HSE06 hybrid DFT predicts that C on N's site next to Ga on Al's site in wurtzite AlN (space group P63mc) (charge 0, spin 1/2, about C1 symmetry, nucleus: Al with 3 N at 1.87 to 1.92 Å and 1 C at 1.95 Å, 1.95 Å from the atom with the most spin) (remark: the isotropic part lacks core polarization) has an aluminum-27 A-tensor principal value closest to zero of -8.49 MHz, an aluminum-27 A-tensor principal value ranked second by magnitude of -9.80 MHz and a principal ²⁷Al hyperfine coupling of largest magnitude of 11.6 MHz.